First-principles data

| Crystal | Symmetry | System | Method | Remark | Defect formation energy [eV] |
|---|---|---|---|---|---|
| Ti3Sr2BaO9 | P4/mmm | O_i[0], relative to the pure elements, supercell of 30 atoms | PW91 | doubtful: it includes the strain energy of another functional's geometry | 4.56 |